Simulation summary

| Crystal | Case | Method | Product Ga-Cl bond length (new bond) [Å] |
|---|---|---|---|
| bare GaP(110) | etch step *GaCl2 + Cl2(g) → *GaCl2-Cl + Cl (on 1 P), where Cl is shared with Ga (Cl2 splitting its Cl-Cl bond; once the site has reacted with 2 Cl2), 1.25 nm² cell | r2SCAN+rVV10 | 2.39 |